SevenNet-l3i5 (machine-learned potential) run on BaPdAs2 (Cmcm) finished: lowest zone-center optical phonon frequency (negative if imaginary) = 45.51 cm-1
EAM (force field) run on 4H hexagonal elemental silver, -1% biaxial strain in the (0001) plane finished: strain energy = 2.202 meV per atom, mean in-plane normal stress in the tension-positive convention = -2.110 GPa
GGA-PBEsol run on La₂AgCu (Amm2) finished: lowest zone-center optical phonon frequency (negative if imaginary) = 68.74 cm-1, electron-phonon interaction constant lambda = 0.650, electron mean free path at 300 K = 2.813 nm
PET-OMat-S (machine-learned potential) run on LuTaSe₄ (P2/c), -1% uniaxial strain along [010] (remark: without LO-TO splitting) finished: highest Γ-point phonon frequency = 258 cm-1
PET-OMAD-S (machine-learned potential) run on YCuSnS₃ (P2₁/m) finished: lowest zone-center optical phonon frequency (negative if imaginary) = 40.27 cm-1
GGA-PBEsol run on Zr₂Ta₂SiGe (Cmcm) (remark: doubtful: it relaxed to a cell whose proportions differ from the given one's by over 8%) finished: longitudinal acoustic velocity (polycrystalline average) = 5.110 km s⁻¹, polycrystalline transverse sound velocity = 2.683 km s⁻¹, θD from the mean sound velocity = 341.0 K
LDA run on GaAl4N2P3 (I-4m2) finished: formation energy per atom = -0.8 eV atom⁻¹
rev-vdW-DF2 run on Bi2Se3 (P-3m1) finished: formation energy per atom = -0.4 eV atom⁻¹ [expt.: Bi2Se3 (R-3m): formation enthalpy = -140.2 kJ/mol (298 K)]
r²SCAN run on TiCu₃ (Fm-3m) finished: density ρ = 7.858 g/cm3, average nearest-neighbor distance = 2.539 Å, lattice constant a = 5.864 Å, average Cu-site bond length (12 nearest neighbors) = 2.670 Å
LDA run on YInGaAlSb₄ (Pm) finished: formation energy per atom = -0.2 eV atom⁻¹
r2SCAN+D3(BJ) run on InCu2SiS4 (I-42m), on the lattice of AuCu2SiS4 finished: DOS near EF (about ±0.2 eV) = 0.234 states/eV per atom
r²SCAN run on VSb4 (C2/c) (remark: doubtful: it relaxed to a cell whose proportions differ from the given one's by over 8%) finished: calculated VBM–CBM gap = 0.0 eV
evGW0@r2SCAN run on CdHgZn₂Te₄ (P-42m) finished: calculated VBM–CBM gap = 1.3 eV
PBEsol+U+D3(BJ)-ATM run on Mg₆ZrO₈ (Fm-3m) finished: effective mass of electrons = 0.37 mₑ
GGA-PBEsol run on Sc3HfSn2C2 (P3m1) (remark: without LO-TO splitting) finished: highest Γ-point phonon frequency = 547 cm-1
BLYP run on CdSnZn₂Te₄ (C2/m), +2% biaxial strain in the (010) plane finished: DOS near EF (about ±0.2 eV) = 0.168 states/eV per atom
GGA-PBEsol run on RuPt (P-3m1) finished: basal-plane ρe-ph at 300 K = 12.27 μΩ·cm, ρph(300 K) along c = 23.40 μΩ·cm, electron-phonon interaction constant lambda = 0.716, electron mean free path at 300 K = 4.236 nm
HSE run on LaRu2Ga2C (P4/mmm) finished: DOS near EF (about ±0.2 eV) = 0.509 states/eV per atom
r2SCAN+rVV10 run on MgHg₃S₂Te₂ (R3m) (remark: doubtful: it includes the strain energy of another functional's geometry) finished: formation energy per atom = -0.4 eV atom⁻¹
GGA-PBEsol run on Ge5C (P3m1) (remark: doubtful) finished: basal-plane ρe-ph at 300 K = 47.11 μΩ·cm, ρph(300 K) along c = 350.5 μΩ·cm, electron-phonon interaction constant lambda = 0.167, electron mean free path at 300 K = 19.37 nm
r²SCAN run on PbCd₃Se₃Te (Pmm2), -1.5% biaxial strain in the (010) plane finished: calculated smallest direct gap = 1.976 eV
LAK run on Al₃As₂N (Cmc2₁) (remark: doubtful: it includes the strain energy of another functional's geometry) finished: formation energy per atom = -0.7 eV atom⁻¹
r²SCAN run on Ba4Ge3O10 (I4/mmm) finished: formation energy per atom = -2.4 eV atom⁻¹
CHGNet 0.3.0 (machine-learned potential) run on Ti6SeO5 (P-62m), +2% biaxial strain in the (10-10) plane finished: lowest zone-center optical phonon frequency (negative if imaginary) = 56.55 cm-1
r²SCAN run on Na2SrSnS4 (I-42m) finished: formation energy per atom = -1.4 eV atom⁻¹
vdW-DF2 run on CoBiS₄ (C2/m) finished: lowest zone-center optical phonon frequency (negative if imaginary) = 81.00 cm-1
r²SCAN run on TaAu (P4/nmm) finished: density ρ = 17.83 g/cm3, average nearest-neighbor distance = 2.876 Å, lattice constant a = 2.876 Å, c = 8.510 Å, average Ta-site bond length (12 nearest neighbors) = 2.923 Å
r²SCAN run on CsAgF₅ (C2/m), on the lattice of FrAgF5 (remark: without LO-TO splitting) finished: highest Γ-point phonon frequency = 601 cm-1
HSE run on Lu₃ScB₈ (P6/mmm) finished: DOS near EF (about ±0.4 eV) = 0.221 states/eV per atom
GGA-PBEsol run on WSe₃ (tungsten triselenide) (Pm-3m), +0.8% biaxial strain in the (001) plane (remark: doubtful: the k-mesh, or the interpolation on it, may be too coarse; without LO-TO splitting) finished: highest Γ-point phonon frequency = 249 cm-1
PET-OMAD-S (machine-learned potential) run on AgTeO (P1), -3% biaxial strain in the (001) plane, other dimensions held finished: strain energy = 11.10 meV per atom, mean in-plane normal stress in the tension-positive convention = -3.294 GPa
MACE-MPA-0 (machine-learned potential) run on Cd₄SnSe₅ (I4/mmm) finished: volume = 24 Å^3/atom